Task: estimate the SevenNet-0 (machine-learned potential) result for TaMo8 (space group I4/mmm).
Answer: elastic tensor component C44 24.50 GPa, highest phonon frequency at q = 0 for the cell used in the calculation 198.6 1/cm, VRH Poisson's ratio 0.436, aggregate compressional wave velocity VP 5.069 km s⁻¹, transverse acoustic velocity vT in polycrystalline form 1.705 km s⁻¹ and Debye temperature from elastic constants 228.4 K

Task: estimate the MEAM (force field) result for V7Co6 (space group R-3m).
Answer: elastic tensor component C44 58.24 GPa, VRH Poisson's ratio 0.318, aggregate compressional wave velocity VP 5.937 km s⁻¹, transverse acoustic velocity vT in polycrystalline form 3.065 km s⁻¹ and Debye temperature from elastic constants 443.1 K

Task: estimate the PET-OMat-S (machine-learned potential) result for Sr2NiF6 (space group P-3m1).
Answer: elastic tensor component C44 30.41 GPa, highest phonon frequency at q = 0 for the cell used in the calculation 463.9 1/cm, VRH Poisson's ratio 0.320, aggregate compressional wave velocity VP 4.988 km s⁻¹, transverse acoustic velocity vT in polycrystalline form 2.569 km s⁻¹ and Debye temperature from elastic constants 362.8 K

Task: estimate the SevenNet-0 (machine-learned potential) result for Zr2AgZn6 (space group P6/mmm).
Answer: elastic tensor component C44 22.12 GPa, VRH Poisson's ratio 0.385, aggregate compressional wave velocity VP 4.035 km s⁻¹, transverse acoustic velocity vT in polycrystalline form 1.743 km s⁻¹ and Debye temperature from elastic constants 228.1 K

Task: estimate the r2SCAN result for Fe7InN2 (space group Fm-3m).
Answer: elastic tensor component C44 70.14 GPa, largest on-site spin moment 3.177 μ_B, VRH Poisson's ratio 0.317, aggregate compressional wave velocity VP 6.192 km s⁻¹, transverse acoustic velocity vT in polycrystalline form 3.206 km s⁻¹ and Debye temperature from elastic constants 474.8 K

Q: What does MACE-MPA-0 (machine-learned potential) give for Pd8Al (space group I4/mmm)?
A: The elastic tensor component C44 is 78.48 GPa, the VRH Poisson's ratio is 0.363, the aggregate compressional wave velocity VP is 4.471 km s⁻¹, the transverse acoustic velocity vT in polycrystalline form is 2.071 km s⁻¹ and the Debye temperature from elastic constants is 280.3 K.

Task: estimate the PET-MAD-S 1.6 (machine-learned potential) result for MgLaZn2In (space group I-4m2).
Answer: elastic tensor component C44 38.22 GPa, VRH Poisson's ratio 0.310, aggregate compressional wave velocity VP 4.017 km s⁻¹, transverse acoustic velocity vT in polycrystalline form 2.108 km s⁻¹ and Debye temperature from elastic constants 250.7 K

Q: What does PET-OMAD-S (machine-learned potential) give for MgScAu2 (space group P6_3/mmc)?
A: The elastic tensor component C44 is 28.89 GPa, the VRH Poisson's ratio is 0.333, the aggregate compressional wave velocity VP is 3.925 km s⁻¹, the transverse acoustic velocity vT in polycrystalline form is 1.962 km s⁻¹ and the Debye temperature from elastic constants is 246.3 K.

Q: What does PBEsol give for AlSiCN (space group P3m1)?
A: The elastic tensor component C44 is 114.0 GPa, the VRH Poisson's ratio is 0.223, the aggregate compressional wave velocity VP is 11.13 km s⁻¹, the transverse acoustic velocity vT in polycrystalline form is 6.650 km s⁻¹ and the Debye temperature from elastic constants is 1003 K.

Task: estimate the PBEsol result for LiSrBi (space group P4/nmm).
Answer: elastic tensor component C44 23.25 GPa, VRH Poisson's ratio 0.215, aggregate compressional wave velocity VP 3.240 km s⁻¹, transverse acoustic velocity vT in polycrystalline form 1.952 km s⁻¹ and Debye temperature from elastic constants 210.4 K

Q: What does PBEsol give for FrPbCO3F (space group P-6m2)?
A: The elastic tensor component C44 is 12.74 GPa.

Q: What does PBEsol give for MgHfPtZn (space group F-43m)?
A: The elastic tensor component C44 is 80.23 GPa, the VRH Poisson's ratio is 0.336, the aggregate compressional wave velocity VP is 4.162 km s⁻¹, the transverse acoustic velocity vT in polycrystalline form is 2.069 km s⁻¹ and the Debye temperature from elastic constants is 270.8 K.

Task: estimate the PBEsol result for GaP (space group P4_2/mnm).
Answer: elastic tensor component C44 40.55 GPa, VRH Poisson's ratio 0.291, Vickers hardness (empirical model) 5.671 GPa, aggregate compressional wave velocity VP 5.688 km s⁻¹, transverse acoustic velocity vT in polycrystalline form 3.087 km s⁻¹ and Debye temperature from elastic constants 370.4 K
Experimentally, GaP (F-43m) has a Poisson's ratio of 0.31 (single crystal), a longitudinal speed of sound of 6.32 km/s (298 K) and a transverse speed of sound of 3.75 km/s. Experimentally, GaP (sphalerite, F-43m) has a Debye temperature of 446 K. Experimentally, GaP (zincblende, F-43m) has a Knoop hardness of 945 kgf/mm².

Task: estimate the SevenNet-0 (machine-learned potential) result for InAl4As2Sb3 (space group R3m).
Answer: elastic tensor component C44 16.07 GPa, VRH Poisson's ratio 0.338 and Vickers hardness (empirical model) 2.733 GPa

Q: What does SevenNet-0 (machine-learned potential) give for Au5Cu4 (space group I4/mmm)?
A: The elastic tensor component C44 is 32.70 GPa, the VRH Poisson's ratio is 0.433, the aggregate compressional wave velocity VP is 3.357 km s⁻¹, the transverse acoustic velocity vT in polycrystalline form is 1.150 km s⁻¹ and the Debye temperature from elastic constants is 156.4 K.

Q: What does PBEsol give for ScIrCoGa (space group F-43m)?
A: The elastic tensor component C44 is 101.5 GPa, the VRH Poisson's ratio is 0.299, the aggregate compressional wave velocity VP is 5.280 km s⁻¹, the transverse acoustic velocity vT in polycrystalline form is 2.825 km s⁻¹ and the Debye temperature from elastic constants is 390.7 K.

Q: What does PET-OMAD-S (machine-learned potential) give for Cd2Zn3STe4 (space group R3m)?
A: The elastic tensor component C44 is 12.98 GPa, the VRH Poisson's ratio is 0.344, the aggregate compressional wave velocity VP is 3.478 km s⁻¹, the transverse acoustic velocity vT in polycrystalline form is 1.698 km s⁻¹ and the Debye temperature from elastic constants is 185.8 K.

Task: estimate the MACE-MPA-0 (machine-learned potential) result for WPt12Cu3 (space group P4/mmm).
Answer: elastic tensor component C44 106.2 GPa and VRH Poisson's ratio 0.340

Task: estimate the PET-MAD-S 1.6 (machine-learned potential) result for Mg4PtSn (space group R-3m).
Answer: elastic tensor component C44 20.35 GPa and VRH Poisson's ratio 0.308

Q: What does PET-OMat-S (machine-learned potential) give for Co4Ni3 (space group P6_3/m)?
A: The elastic tensor component C44 is 77.67 GPa, the VRH Poisson's ratio is 0.272, the aggregate compressional wave velocity VP is 5.749 km s⁻¹, the transverse acoustic velocity vT in polycrystalline form is 3.219 km s⁻¹ and the Debye temperature from elastic constants is 482.9 K.

Task: estimate the PET-MAD-S 1.6 (machine-learned potential) result for Pt2ZnGa2 (space group P-3m1).
Answer: elastic tensor component C44 52.79 GPa and VRH Poisson's ratio 0.344

Q: What does PET-OMat-S (machine-learned potential) give for Y3NiCu2Al3 (space group P-62m)?
A: The elastic tensor component C44 is 55.40 GPa, the VRH Poisson's ratio is 0.334, the aggregate compressional wave velocity VP is 4.849 km s⁻¹, the transverse acoustic velocity vT in polycrystalline form is 2.422 km s⁻¹ and the Debye temperature from elastic constants is 303.7 K.

Task: estimate the EAM (force field) result for CoPd3Ni3 (space group R3m).
Answer: elastic tensor component C44 45.46 GPa, VRH Poisson's ratio 0.350, aggregate compressional wave velocity VP 4.715 km s⁻¹, transverse acoustic velocity vT in polycrystalline form 2.266 km s⁻¹ and Debye temperature from elastic constants 323.3 K

Q: What does HSE06 give for LiRhS2 (space group P-3m1)?
A: The elastic tensor component C44 is 30.39 GPa, the VRH Poisson's ratio is 0.269, the aggregate compressional wave velocity VP is 5.377 km s⁻¹, the transverse acoustic velocity vT in polycrystalline form is 3.021 km s⁻¹ and the Debye temperature from elastic constants is 400.9 K.